Crystal & Space group & experimental value & Method & Result \\
\hline
CaLa4Zn5 & P4/mmm & - & DFT (r2SCAN) & magnetisation 0.002 T; spin polarisation at Fermi level 0.0 % \\
cubic YRuGa3 & Pm-3m & - & DFT (r2SCAN) & colour CIELAB (L*) 78; colour CIELAB (a*) -2; colour CIELAB (b*) 3; colour CIELAB (C*) 4 \\
tetragonal calcium titanium oxide perovskite & - & CaTiO3 (Pnma): band gap = 3.4 eV (ceramic, approximate); CaTiO3 (orthorhombic perovskite, Pnma): smallest direct gap = 3.5 eV (Gamma-Gamma, approximate) & hybrid DFT (HSE06) & calculated least direct gap 3.86 eV; calculated band gap with spin-orbit coupling 3.83 eV \\
rhombohedral Ca2NiGa & R3m & - & r2SCAN+rVV10 & field gradient Vzz (Ni) 2.83 ×10²¹ V/m²; field gradient's asymmetry (Ni) 0.00; quadrupole coupling size (Ni) 11.1 MHz; highest NQR line (Ni) 5.55 MHz; field gradient Vzz (Ga) 9.67 ×10²¹ V/m²; field gradient's asymmetry (Ga) 0.00 \\
cubic ScNi2 & Fd-3m & - & DFT (r2SCAN) & interband ε2 (3 eV) 12; interband ε2 (5 eV) 9.2 \\
triclinic Ti6Ni5Cu & P-1 & - & DFT (r2SCAN) & mean Bader charge (Ti) 1.28 e; mean Bader charge (Ni) -1.32 e; mean Bader charge (Cu) -1.03 e \\
monoclinic C16H10HgN4S4 & C2 & - & r2SCAN+rVV10 & electrons per atom (filled shells, H 1s) 0.7; band centre from the valence band top (filled shells, H 1s) -5.57 eV; electrons per atom (filled shells, S 3p) 3.9; band centre from the valence band top (filled shells, S 3p) -3.12 eV \\
Ca5YAg6 & Cmmm & - & DFT (r2SCAN) & colour CIELAB (L*) 82; colour CIELAB (a*) -6; colour CIELAB (b*) 14; colour CIELAB (C*) 15 \\